{"compound": "bare Co(0001) slab", "system": "surface Co atom (bonded to 9 Co, and to O of the adsorbate; 0.1 Å above the adsorbate-free surface's top heavy atom; one of 2 alike) beside intact adsorbed acetic acid, adsorbed at an areal density of 1.19/nm²", "method": "RPBE ΔSCF on r2SCAN+rVV10 geometries", "remark": "about the mean of a spin-split line", "Co 2p3/2 binding energy shift relative to the substrate peak [eV]": -0.24}
{"compound": "pristine CoSi₂(111) terminated by a complete Si–Co–Si triple layer", "system": "surface Co atom (bonded to 6 Si, and to Cl and Ta of the adsorbate; 0.5 Å below the adsorbate-free surface's top heavy atom) beside reacted TaCl5 (split into Cl3Ta (on Co and Si), Cl (on Si) and Cl (on Co and Si)), adsorbed at an areal density of 0.91/nm²", "method": "RPBE ΔSCF on r2SCAN+rVV10 geometries", "remark": "its lab check passed, but had no case like this; other products may be lower", "Co 2p3/2 binding energy shift relative to the substrate peak [eV]": -0.29}
{"compound": "Ir(111)-(2×2) with 0.25 ML of O in fcc sites", "system": "Co atom (bonded to H, 5 C and Co) of intact adsorbed dicobalt hexacarbonyl tert-butylacetylene, adsorbed at an areal density of 0.98/nm²", "method": "r2SCAN ΔSCF on r2SCAN+rVV10 geometries", "remark": "not checked against measurements; at best metastable, as a reacted form is lower; less sure for a transition metal in a compound", "core-level Co 2p3/2 binding-energy shift (relative to Co bonded to 5 C and Co in gaseous CCTBA, after adding the adsorbate-free surface's work function) [eV]": -0.78, "initial-state part of the Co 2p3/2 shift (relative to Co bonded to 5 C and Co in gaseous CCTBA, after adding the adsorbate-free surface's work function) [eV]": 1.40, "final-state (screening) part of the Co 2p3/2 shift (relative to Co bonded to 5 C and Co in gaseous CCTBA, after adding the adsorbate-free surface's work function) [eV]": -2.18}